formula	symmetry	system	functional	remark	substitutional energy [eV]
orthorhombic LaP2Rh2	#67	Y_La defect, site fraction 1/6	MACE-MPA-0 (machine-learned potential)	-	0.30
monoclinic Hf3N2O3	#8	P_N defect (site 1 of 4), site fraction 1/8	vdW-DF2	doubtful: it includes the strain energy of another functional's geometry	4.20